DFT results

When the band of the Si-O stretch of O bonded to Si and W (mixed with the W-O stretch of O bonded to Si and W; one mode per cell) at the reacting site after the step O-SiMe3* + WF6 → O-WF5* + SiMe3F (earlier: SiMe3(NMe2) binds at O-H and loses NMe2 as HNMe2) on α-cristobalite SiO2(101) with 4.9 single silanols per nm² (1.6 nm² cell) is calculated with PBEsol (remark: the product may have lower forms), the d_avg of the bonds involved in the stretching mode is 1.669 Å.